Simulation summary

iron substituting for gallium at the 180-degree domain wall on (21-30) in wurtzite GaN, IDB* inversion domain boundary, kinks every 2½ unit cells, wall step by motion of these kinks, defect charge 0, 1 defect per 87 Å² of wall by LDA on r²SCAN+rVV10 geometries (remark: not checked against measurements) -> trapping energy of the defect at the domain wall, positive if attractive 0.099 eV, energy difference between the two domains (absolute value) 0.000 eV
Gd in place of Ga at the 180° domain wall on (21-30) in wurtzite GaN, an IDB* with a kink every 2½ cells, whose step moves those kinks, charge 0, one defect per 87 Å² of wall by PBEsol on r²SCAN+rVV10 geometries (remark: not checked against measurements) -> trapping energy of the defect at the domain wall, positive if attractive 0.135 eV, energy difference between the two domains (absolute value) 0.000 eV
vacancy of oxygen at the 180-degree domain wall on (010) in polar orthorhombic (Pca21) Hf0.5Zr0.5O2, with the tetragonal pattern kept and the polar layers in register, cations ordered in planes that alternate along c, at -1% biaxial strain across the polar axis, charge 0, defect at (0.25, 0.75, 0.25) of the non-polar parent's cell, 3-fold O site, one defect per 53 Å² of wall by HSE06 on r²SCAN+rVV10 geometries (remark: not checked against measurements; the wall slides freely from some places; the wall is held partway through a step, so it depends on the defects' spacing) -> trapping energy of the defect at the domain wall, positive if attractive 0.124 eV
Mg_Zn + V_O complex at the (21-30)-plane 180° domain wall in wurtzite ZnO, IDB* inversion domain boundary, kinks every 2½ unit cells, wall step by motion of these kinks, defect charge 0, positions (0.333, 0.667, 0) and (-0.333, 0.333, 0) in units of the nonpolar parent's lattice vectors, 1 defect per 89 Å² of wall by LDA on r²SCAN+rVV10 geometries (remark: not checked against measurements) -> trapping energy of the defect at the domain wall, positive if attractive 0.190 eV, energy difference between the two domains (absolute value) 0.000 eV